Mg₂Cd₃TeS₄ (I-4m2, #119) by DFT-HSE06 -> theoretical electronic band gap 1.77 eV
CaLa₂HfAs₄ (P2/m, #10) by r2SCAN+rVV10 -> color coordinate L* 67, CIELAB a* 0.00, CIELAB b* 4, C* (CIELAB color) 4
Sr₂Ni₄GeP₃ (P4mm, #99) by DFT-r2SCAN -> ħω_p 4.51 eV, root mean square (RMS) electron velocity on the Fermi surface 4.75 ×10⁵ m/s, resistivity–mean free path product (ρλ) 11.8 ×10⁻¹⁶ Ω m², smallest principal plasma frequency 3.24 eV, maximum Drude plasma frequency 5.02 eV, figure of merit ρλ along the optimal transport axis 9.30 ×10⁻¹⁶ Ω m²
RhTi₄S₈ (C2/m, #12) by DFT-r2SCAN -> D(E_F) 0.46 per eV per atom